First-principles data

PBEsol run on γ-TiAl (space group P4/mmm, tetragonal), Ag substitutional on Al (AgAl), sublattice concentration 1/16 finished: substitution energy = 0.7 eV
LDA run on Ti6Al2N (space group P-3m1, trigonal), Ga substitutional on Al (GaAl), sublattice concentration 1/6 (remark: doubtful: it includes the strain energy of another functional's geometry) finished: substitution energy = -0.3 eV
r2SCAN+SOC run on IrZn15 (space group P-6m2, hexagonal), Cd substitutional on Zn (CdZn) (site 1 of 5), sublattice concentration 1/45 (remark: doubtful: it includes the strain energy of another functional's geometry) finished: substitution energy = 0.5 eV
PET-MAD-S 1.6+D3(BJ) (machine-learned potential) run on MgAl2Se4 (space group P-42m, tetragonal), Ga substitutional on Al (GaAl), sublattice concentration 1/8 finished: substitution energy = 0.8 eV
AM05 run on AgCu2O4 (space group C2/c, monoclinic), Pt substitutional on Cu (PtCu), sublattice concentration 1/8 (remark: doubtful: it includes the strain energy of another functional's geometry) finished: substitution energy = -0.4 eV
LAK run on CN (space group Pnnm), As substituting for C, 1 in 16 (remark: doubtful: it includes the strain energy of another functional's geometry) finished: substitution energy = 7.4 eV
HSE06 run on Mo2SeTe3 (space group P1), P substituting for Se (site 1 of 2), 1 in 4 (remark: doubtful: it includes the strain energy of another functional's geometry) finished: substitution energy = 1.2 eV
MACE-MPA-0+D3(BJ) (machine-learned potential) run on In4Al2P3As3 (space group Pmm2, orthorhombic), Sn substitutional on P (SnP) (site 2 of 3), sublattice concentration 1/6 finished: substitution energy = 1.4 eV